First-principles data

Within HSE06-D3(BJ)//r2SCAN+rVV10, the etch step F2(g) → F (on 1 O) + F (on 1 W) (F2 breaking its F-F bond) on bare monoclinic WO3(001) (1.08 nm² cell) (remark: not checked against measurements) is found to have an adsorption energy E<sub>ads</sub> prior to reaction, with negative values for exothermic adsorption of -0.08 eV and an energy of reaction, separated reactants to product of -0.95 eV.

the short-circuited TiN(111)/Pca2_1-Hf<sub>0.5</sub>Zr<sub>0.5</sub>O<sub>2</sub>(001)/TiN(111) heterostructure with each electrode terminated by its Ti plane (8 cation layers thick, ordered alloy, rock-salt TiN strained to match the film, abrupt interfaces, single domain, polarization referenced to cubic fluorite, 1/6 extra O per outermost cation at the top interface, polarization pointing toward that interface) was studied in LDA on r2SCAN+rVV10 geometries (remark: not checked against measurements; sensitive to spin), where its E<sub>z</sub> in the film (+z along the out-of-plane polarization) equals -0.9 MV/cm.

Within PBE0-D3(BJ) on r2SCAN+rVV10 geometries, one N2 molecule in amorphous InGaZnO4 (at one cell's lowest site, centred 2.06 Å from the nearest atom of the undisturbed glass, closest contact N to Zn 2.29 Å) (remark: not checked against measurements; a learned potential made the glass; bonds of the glass change) is found to have a binding energy of the dissolved species in the host (free gas as zero, negative if bound) of 1.68 eV.

Within PBE0-D3(BJ)/SMD//B3LYP-D4 with no outer waters, the aqueous conversion of [La(C3H2O4)2(H2O)7]⁻ (tricapped trigonal prismatic, singlet, ligand bound by 2 carboxyl O) to [La(C3H2O4)2(H2O)4]⁻ (dodecahedral, singlet, ligand bound by 4 carboxyl O) (balanced by liquid water; ligand, in any protonation state: malonate) (remark: not checked against measurements) is found to have a standard Gibbs energy change (ΔG°, 25 °C) of -12.3 kJ mol⁻¹.

The band of the umbrella of CH3 bonded to N (mixed with the antisymmetric deformation of CH3 bonded to Si; 2 modes per cell) at the reacting site after the step SiMe3(NMe2) → SiMe3* + NMe2* on bare InP(110) (1.5 nm² cell) was studied in r2SCAN+rVV10 (remark: the product may have lower forms), where its harmonic vibrational frequency (intensity-weighted average) equals 1429 cm^-1 and its harmonic frequency ω of the deuterated analog (D for H) equals 1087 cm^-1.

An O atom (bonded to 1 In and 3 Zn at 1.96 to 2.11 Å) in amorphous indium-zinc oxide (1:5 In:Zn) (defect-free, melt-quenched sample 3) was studied in r²SCAN (remark: such values missed their lab check; a learned potential made the glass), where its oxygen-17 quadrupolar coupling C_Q equals -2.67 MHz and its EFG asymmetry parameter η equals 0.81.

Within LDA on r2SCAN+rVV10 geometries, a freestanding anatase (I41/amd) TiO<sub>2</sub> (101) slab with 6 cation layers (p(2×1), clean surfaces, 1 Zr on Ti sites per 39 Å², dopants in the top cation layer) (remark: the same calculation in r2SCAN+rVV10 missed its lab check) is found to have a segregation energy from the film's middle (negative if favorable) of -0.133 eV per Zr.

The ligand transfer F* + SiHCl3 → Cl* + SiHFCl2, which hands Cl to a top Zn atom (originally bonded to 4 F and 1 O) on (10-10) surface of fluorinated wurtzite-type ZnO, 11.9 F atoms/nm² (A = 1.34 nm² per surface cell) was studied in ωB97M-V//r2SCAN+rVV10 (remark: not checked against measurements; the ligand ends on another atom; the surface is metastable, as it has a lower form), where its reaction energy from the separated reactants to the separated products equals -1.07 eV.

Within PBEsol on HSE06 geometries, the complex formed by a Ca dopant on a Hf site and the Cu interstitial (Ca<sub>Hf</sub>–Cu<sub>i</sub>) in monoclinic HfO<sub>2</sub> (P2<sub>1</sub>/c) (charge +2, spin 1/2, about C1 symmetry, nucleus: Hf with 7 O at 2.04 to 2.23 Å, 2.1 Å from the atom with the most spin) is found to have an atomic spin population (Voronoi partitioning) of -0.005 electrons.

AlH(CH<sub>3</sub>)<sub>2</sub>* → AlH(CH<sub>3</sub>)* + CH<sub>3</sub>* on the (111) face of Al<sub>3</sub>Sc, Al/Sc-terminated, with 4.3 N(CH<sub>3</sub>)<sub>2</sub> nm⁻² preadsorbed (lateral cell area: 1.16 nm²) was studied in optB88-vdW//rev-vdW-DF2 (remark: the same calculation in rev-vdW-DF2 missed its lab check on clean surfaces' barriers; the layer rearranges into a higher form than its reference, and a lower one may exist; the barrier may be far too high, as the path may not begin at the reactant's lowest pose; the surface itself rearranges), where its reverse activation barrier from the separately adsorbed products equals 1.57 eV.

Within RPBE ΔSCF on r2SCAN+rVV10 geometries, a surface Ru atom (bonded to 9 Ru, and to 2 C of the adsorbate; level with the adsorbate-free surface's top heavy atom) beside intact adsorbed HfCp2Me2 on bare Ru(0001) (coverage 0.99 per nm²) (remark: its lab check passed, but had no case like this; partly dissociated, with a bond stretched by over 18%) is found to have a Ru 3d5/2 BE (vs. E<sub>F</sub>, one-point calibration to experiment) of 279.78 eV and a Ru 3d5/2 binding energy shift relative to the substrate peak of -0.21 eV.

Within HISS, substitutional N on the O site in amorphous Ga-Zn-O (Ga:Zn = 1:1) (at an O site with original Ga–O bonds of 1.85 and 1.89 Å and Zn–O bonds of 2.12 and 2.25 Å, E<sub>F</sub> at the CBM, referenced to ½N<sub>2</sub> and ½O<sub>2</sub>) (remark: a learned potential made the glass; not checked against measurements, and a related check on crystals missed; one site in one model) is found to have an E<sub>f</sub> (q = +1) of 7.25 eV and an E<sub>f</sub> (q = -1) of 3.17 eV.